Relaxed structures from a DFT study of F on C's site next to Si on C's site in SiC (P63mc); 4H polytype, on the C site with 4 Si at 1.89 Å

They can include metastable forms, forms that only their symmetry keeps from distorting, and reference structures, such as a clean host or a free molecule. Many lattices were held, and may come from another functional. Learned potentials proposed many of the starting structures, and made any amorphous part.

A supercell with the defect (78 C, 1 F and 81 Si atoms, charge -1), relaxed in r2SCAN:
160
Lattice="-6.1558 10.6622 0 7.6948 -2.6655 -10.0772 -12.3116 -5.3311 0" pbc="T T T"
Si -4.621 -2.651 -10.07
Si -0.005 -0.002 -10.052
Si -1.553 2.661 -10.061
Si 4.595 2.673 -10.055
Si -1.522 -2.658 -10.023
Si -6.203 0.031 -9.997
Si -3.111 0.04 -9.991
Si -4.646 2.695 -10.017
C 4.588 -2.649 -8.255
C -6.18 -5.318 -8.222
C -3.052 -5.317 -8.219
C -7.711 -2.67 -8.173
C -4.624 -2.667 -8.173
C 1.54 -2.665 -8.185
C -9.226 -0.013 -8.237
C 0.003 -0.006 -8.164
C 3.071 -0.001 -8.197
C -10.762 2.675 -8.234
C -7.675 2.674 -8.214
C -1.545 2.666 -8.178
C 1.532 2.651 -8.213
C -6.152 5.339 -8.184
C -3.085 5.341 -8.201
C -0.005 5.312 -8.245
C -1.523 -2.669 -8.145
C -6.175 -0.003 -8.128
C -3.088 0.01 -8.115
C -4.614 2.693 -8.139
Si -4.616 -6.159 -7.66
Si -0.043 7.11 -7.708
Si -6.164 -3.552 -7.553
Si 4.611 -0.887 -7.577
Si -9.193 1.755 -7.638
Si -0.005 1.777 -7.556
Si 3.069 1.771 -7.557
Si -7.69 4.445 -7.563
Si -1.559 4.436 -7.591
Si 1.555 4.428 -7.618
Si -3.077 7.114 -7.566
Si -3.076 -3.553 -7.548
Si 0.007 -3.555 -7.537
Si -7.703 -0.897 -7.539
Si -4.626 -0.892 -7.525
Si -1.54 -0.887 -7.53
Si 1.539 -0.891 -7.549
Si -6.151 1.783 -7.537
Si -3.082 1.788 -7.522
Si -4.617 4.459 -7.536
C -12.359 1.802 -5.874
C -9.207 1.762 -5.756
C -10.776 4.503 -5.813
C -7.696 -6.216 -5.682
C -9.235 -3.557 -5.666
C -6.16 -3.561 -5.659
C -3.079 -3.572 -5.652
C -10.737 -0.906 -5.744
C -7.696 -0.891 -5.656
C 1.543 -0.89 -5.658
C 0.001 1.78 -5.66
C -7.696 4.438 -5.674
C -1.558 4.441 -5.709
C -3.064 7.121 -5.662
C -4.616 -0.9 -5.64
C -1.535 -0.895 -5.642
C -6.155 1.781 -5.649
C -3.074 1.784 -5.636
Si -10.786 2.684 -5.577
C -4.614 4.457 -5.647
C -6.148 7.105 -5.649
Si 0.018 5.358 -5.292
Si -9.229 -5.331 -5.04
Si -6.156 -5.344 -5.044
Si -10.767 -2.664 -5.045
Si -7.694 -2.669 -5.03
Si -4.617 -2.681 -5.027
Si -1.541 -2.68 -5.032
Si -9.232 0.001 -5.042
Si -6.151 -0.002 -5.03
Si -3.075 -0.003 -5.03
Si 0.004 -0.002 -5.036
Si -13.83 2.682 -5.039
Si -7.696 2.671 -5.03
Si -4.615 2.674 -5.025
Si -1.53 2.678 -5.035
Si -9.247 5.298 -5.04
Si -6.162 5.327 -5.032
Si -3.071 5.348 -5.033
Si -4.61 7.997 -5.032
F -10.908 2.802 -3.988
C -9.229 -5.324 -3.157
C -10.733 -2.708 -3.155
C -9.126 -0.037 -3.161
C 0.003 -0.009 -3.153
C -7.686 2.66 -3.159
C -9.292 5.21 -3.15
C -12.322 5.327 -3.152
C -6.184 5.32 -3.152
C -7.68 -2.677 -3.148
C -4.611 -2.696 -3.144
C -6.108 -0.013 -3.149
C -3.066 -0.014 -3.149
Si -12.124 0.213 -3.132
C -13.836 2.747 -3.134
C -4.604 2.671 -3.145
C -1.537 2.66 -3.147
C -3.124 5.346 -3.145
C -7.71 7.958 -3.15
C -4.616 7.998 -3.149
Si -10.752 -4.46 -2.534
Si -7.68 -4.448 -2.527
Si -12.268 -1.889 -2.465
Si -9.207 -1.777 -2.522
Si -6.141 -1.79 -2.523
Si -3.083 -1.798 -2.532
Si -7.636 0.883 -2.53
Si -4.598 0.89 -2.531
Si -1.539 0.879 -2.533
Si -6.171 3.542 -2.533
Si -15.377 3.585 -2.527
Si -3.073 3.569 -2.518
Si -7.75 6.148 -2.536
Si -10.781 6.17 -2.517
Si -4.659 6.215 -2.527
Si -6.166 8.866 -2.535
Si -14.007 1.02 -2.43
Si -9.364 3.345 -2.372
Si -10.324 1.186 -2.293
Si -12.255 3.6 -2.317
C -10.764 -4.436 -0.642
C -12.31 -1.795 -0.583
C -9.228 -1.757 -0.624
C -6.156 -1.772 -0.627
C -7.689 0.891 -0.617
C -4.623 0.897 -0.643
C -1.543 0.89 -0.642
C -6.166 3.545 -0.633
C -15.408 3.565 -0.631
C -3.083 3.567 -0.628
C -13.853 6.242 -0.628
C -10.788 6.209 -0.613
C -7.716 6.2 -0.644
C -4.636 6.213 -0.635
C -9.243 8.88 -0.642
C -6.167 8.881 -0.646
C -13.893 0.928 -0.548
C -10.741 0.916 -0.477
C -9.238 3.559 -0.516
C -12.395 3.601 -0.448
Si -10.754 -2.658 -0.01
Si -7.696 -2.653 -0.001
Si -6.154 0.003 -0.002
Si -3.096 0.005 -0.045
Si 0.007 0.003 -0.045
Si -4.625 2.67 -0.012
Si -1.553 2.669 -0.014
Si -15.379 5.341 -0.019
Si -6.174 5.317 -0.022
Si -10.782 7.991 -0.012
Si -7.707 7.977 -0.047
Si -4.625 7.993 -0.036
